Simulation summary

According to PBEsol on rescaled r2SCAN geometries, cleavage through a sheet of interstitial C in the (111) plane of Al (space group Fm-3m) (3.63 C per nm² or 1 per 4 primitive cells of the plane, neutral cell, cut between atomic planes 2.30 Å apart) (remark: not checked against measurements) has a segregation energy per C atom from the bulk to the relaxed fracture surface (negative for an embrittler) of -0.09 eV, a relative change in relaxed cleavage energy compared with the pristine crystal of -2.6 % and a relaxed cleavage energy (sum over both faces) of 1.904 J/m^2.